Simulation summary

Crystal, Case, Functional, Remark, Result
unsupported 8-cation-layer (110) slab cleaved from ferroelectric o-ZrO2 (Pca21), "polar axis: c, surface substitution: O by NH, 1 per face, cell area: 37 Å²", r²SCAN+rVV10, not checked against measurements, "interlayer separation Δz between cation planes 1 and 2 (plane 1 at the surface, two-face average) 1.357 Å; interlayer separation Δz between cation planes 2 and 3 (plane 1 at the surface, two-face average) 2.192 Å; interlayer separation Δz between cation planes 3 and 4 (plane 1 at the surface, two-face average) 1.522 Å; interlayer separation Δz between cation planes 4 and 5 (plane 1 at the surface, two-face average) 2.111 Å"
"t-Hf0.5Zr0.5O2 (110) slab in vacuum (P42/nmc, 12 cation layers)", "indices in the a, b, c = 3.6, 3.6, 5.2 Å setting, Hf/Zr alternating plane by plane, adsorbate-free", r²SCAN+rVV10, not checked against measurements; it may have no barrier to the lower form; only metastable, interlayer spacing between cation layers 1 and 2 (numbered from the surface with the higher vacuum level) 2.708 Å; interlayer spacing between cation layers 2 and 3 (numbered from the surface with the higher vacuum level) 2.573 Å; interlayer spacing between cation layers 3 and 4 (numbered from the surface with the higher vacuum level) 2.557 Å; interlayer spacing between cation layers 4 and 5 (numbered from the surface with the higher vacuum level) 2.547 Å; interlayer spacing between cation layers 5 and 6 (numbered from the surface with the higher vacuum level) 2.538 Å; interlayer spacing between cation layers 6 and 7 (numbered from the surface with the higher vacuum level) 2.534 Å
a free-standing (010) film of 8 cation layers cut from monoclinic (P21/c) HfO2, bare, r²SCAN+rVV10, not checked against measurements, "interlayer separation Δz between cation planes 1 and 2 (plane 1 at the surface, two-face average) 2.381 Å; interlayer separation Δz between cation planes 2 and 3 (plane 1 at the surface, two-face average) 2.634 Å; interlayer separation Δz between cation planes 3 and 4 (plane 1 at the surface, two-face average) 2.579 Å; interlayer separation Δz between cation planes 4 and 5 (plane 1 at the surface, two-face average) 2.602 Å"